PtCOCl2 [P4_2/m]; r2SCAN+D4; formation energy per atom: -0.68 eV atom⁻¹